Computed values

With r2SCAN ΔSCF on r2SCAN+rVV10 geometries, we obtain for a surface Hf atom (bonded to 6 O, and to N of the adsorbate; 1.5 Å below the adsorbate-free surface's top heavy atom) beside intact adsorbed SiMe3(NMe2) on (-111)-oriented monoclinic HfO2 after surface hydroxylation (2.3 × 10¹⁴ terminal and 2.3 × 10¹⁴ bridging OH groups/cm²) (coverage 0.76 × 10¹⁴ cm⁻²) (remark: its lab check passed, but had no case like this; its calibration, in a metal, may not carry over; less sure for a transition metal in a compound) a binding energy Eb of the hafnium 4f7/2 level with respect to the vacuum level of the surface without adsorbates (calibrated to one measured line) of 21.54 eV.